TiC (space group Fm-3m), Ar interstitial, another low-energy configuration, substitutional Ar on the C sublattice with the ejected C left off-lattice, Ar with 6 Ti and 13 C neighbors and 0.06 Å from the closest C site of the perfect crystal; RPBE on rescaled r2SCAN geometries (remark: not checked against measurements; the lowest interstitial has a host atom off its site, which may take a high barrier to reach); relative energy (above r2SCAN's most stable site, which has Ar next to 6 Ti and 4 C, host C displaced off the lattice sites; without zero-point energy): 0.17 eV